Calculated properties

formula; space group; case; theory; remark; result
gas-phase negative ion formation via e⁻ + ZrCl4(CO) → ZrCl3(CO) + Cl⁻; -; -; CCSD(T)//ωB97X-D3(BJ); not checked against measurements; thermochemical threshold energy at 0 K 1.09 eV
normal spinel MgAl2O4; -; Mg-site Au, in the growth that favours it most, with chemical potentials relative to the elements of 0 eV for Au and -5.14 eV for Mg; r²SCAN with HSE06 band edges; not checked against measurements; "formation energy with Fermi level at valence band top (charge +2) 0.35 eV; formation energy with Fermi level at valence band top (charge +1) 1.49 eV; formation energy with Fermi level at valence band top (charge 0) 3.56 eV; formation energy with Fermi level at valence band top (charge -1) 7.01 eV; formation energy with Fermi level at valence band top (charge -2) 14.80 eV; formation energy with Fermi level in mid gap 3.42 eV"
hexagonal NbN; P-6m2; C_i diffusion, at rest C takes a site of N and pushes that atom out; r²SCAN; not checked against measurements; "migration barrier for diffusion within the (001) plane (without zero-point energy) 2.16 eV; migration barrier for diffusion within the (001) plane (with zero-point energy) 2.10 eV"
gas-phase ion-pair formation e⁻ + S(NHMe)(NEtMe) → S(NHMe)⁻ + NEtMe⁺ (rearranged) + e⁻; -; -; ωB97M-V//ωB97X-D3(BJ); not checked against measurements; thermochemical threshold energy at 0 K 6.21 eV
hexagonal Os; P63/mmc; vacancy-mediated Ir diffusion, on Os's site, paired with a vacancy of Os; r²SCAN; -; "Bader charge of Ir (at the transition state) -0.34 e; magnetic moment of Ir (at the transition state) 0 μB; relaxation volume (at the transition state) -0.6 Å³; shortest Ir-Os distance (at the transition state) 2.68 Å"
Ru segregated to the coincidence interface between Mo(110) and Si-terminated 3C-SiC(111); -; one solute atom per 0.84 nm², matched at 6:5 surface cells, rotated by 19.5°, SiC strained by 2.3% and 0.2%; RPBE; "not checked against measurements; an idealized interface, with no sites tried inside the SiC"; segregation energy from a substitutional site in bulk Mo (negative if bound) (most stable site) -0.68 eV
alpha-cristobalite SiO2 (101) surface carrying 4.9 × 10¹⁴ single silanols/cm²; -; band of the umbrella of CH3 bonded to O (3 modes per cell) at the reacting site after the step Hf-O-H* + Ti(OMe)4 → Hf-O-Ti(OMe)3* + MeOH (earlier: HfCl4 binds at O-H and loses Cl as HCl, then H2O replaces the grafted group's Cl with OH, releasing HCl (three times)), 1.6 nm² cell; PBEsol; "not checked against measurements; the product may have lower forms"; infrared intensity (per cell, field normal to the surface) 1.7 km/mol
monoclinic HfO2; P21/c; Lu on Hf's site next to W on Hf's site, charge -1, spin 1, about C1 symmetry, nucleus: O with 2 Hf at 2.04 to 2.10 Å and 1 W at 2.07 Å, 2.07 Å from the atom with the most spin; DD-PBE0 on HSE06 geometries; -; "isotropic ¹⁷O hyperfine coupling a 2.31 MHz; axial ¹⁷O hyperfine coupling b (A∥ = a + 2b) -2.84 MHz; quadrupole coupling eQVzz/h of ¹⁷O -2.91 MHz; net spin on the atom (in its Voronoi cell) 0.082 electrons"
amorphous In-Ga-Zn-O (In:Ga:Zn = 2:1:3); -; "O atom (bonded to 3 Zn; 3.31 Å from the defect) at an O vacancy with one H 3.6 Å away (charge -1; as H on metal; the missing O was bonded to 1 In, 2 Ga and 1 Zn; the metals nearest to the vacant site are Ga at 1.3 Å, In at 1.7 Å, Zn at 2.7 Å, Ga at 3.1 Å and Zn at 3.3 Å)"; LAK on r²SCAN geometries; "such values missed their lab check; a learned potential made the glass; metals trap two of the electrons, and in HSE06 such forms are almost never as stable as charge +1; the sign means little, as η is near 1"; quadrupole coupling C_Q of ¹⁷O 2.09 MHz
InGaZnO4 in a low-density amorphous state at 4.75 g/cm³; -; "Zn atom (neighbours O at 1.90 and 1.93 Å; nearest metal Zn at 2.74 Å; 2.34 Å from the defect) with the most spin in its sphere at an O vacancy holding one H (charge 0; as H on metal; the missing O was bonded to 1 In and 3 Zn; nearest metals Zn at 1.8 Å, Zn at 1.9 Å, In at 2.1 Å, Zn at 2.3 Å and Zn at 3.4 Å)"; r²SCAN; "a learned potential made the glass; this form is never the stable one in HSE06"; "net s spin on the atom (in its PAW sphere) 0.079 electrons; net p spin on the atom (in its PAW sphere) 0.062 electrons; net d spin on the atom (in its PAW sphere) 0.014 electrons"
4H-SiC; P63mc; Si-site Be paired with C-site F, 4H polytype, charge 0, spin 1/2, on the hexagonal site of Si and the quasi-cubic site of C, about C1 symmetry, nucleus: C with 4 Si at 1.88 to 1.89 Å, 4.6 Å from the atom with the most spin; r²SCAN on HSE06 geometries; this charge is never the stable one; net spin on the atom (in its Voronoi cell) 0.015 electrons
gas-phase reaction Pt(CO)3(NMe3) → Pt(CO)2(NMe3) + CO; -; -; a collision-limit estimate on ωB97M-V//PBE0-D3(BJ); not checked against measurements; log10 of an upper bound on the high-pressure rate constant in s⁻¹ (300 °C) 12.8
cubic Co; Fm-3m; Cu impurity on the (111) surface, unreconstructed, with the B step (close-packed, with a triangular microfacet), on the vicinal (332) surface with terraces 11.3 Å wide, one Cu per 7.3 Å of step, with Cu attached to the step as an adatom; PBEsol; converged only to about 0.04 eV; change in the work function from the clean surface's -0.09 eV
bare, unpassivated (100) TiN; -; Sn atom (bonded to 4 N) of intact adsorbed Sn(NMe2)4, coverage 0.86 per nm²; r²SCAN+rVV10; at best metastable, as a reacted form is lower; "shortest bond length Sn-N 2.02 Å; longest bond length Sn-N 2.12 Å; height above the adsorbate-free surface's top heavy atom 3.9 Å"
cubic Y2O3; -; O-site F paired with a vacant O site, charge 0, spin 1/2, about C1 symmetry, nucleus: Y with 6 O at 2.26 to 2.34 Å, 3.75 Å from the atom with the most spin; r²SCAN on HSE06 geometries; -; net spin on the atom (in its Voronoi cell) 0.081 electrons
first-order saddle point on the gas-phase ligand-exchange pathway from SnCl2 + BBr3 to SnBrCl + BBr2Cl; -; singlet path, step 2 of 2; ωB97X-D3(BJ); -; "magnitude of the imaginary frequency 138 cm-1; total Hirshfeld charge on the first reactant's atoms 0.14 e"